Calculated properties

With r2SCAN+rVV10 on rescaled r2SCAN geometries, we obtain for Br migration by the interstitial mechanism in TaN (P-6m2) (at rest Br takes a site of N and pushes that atom out) (remark: not checked against measurements; the small cell strains the interstitial, raising its energy; the small cell strains the saddle, raising its energy; a lower path may have been missed; reaching this path from the most stable site may cost more) a [001] migration barrier ΔE_mig without zero-point vibrational energy (ZPVE) of 5.45 eV and a migration energy Em along [001] including r2SCAN ZPE of 5.43 eV.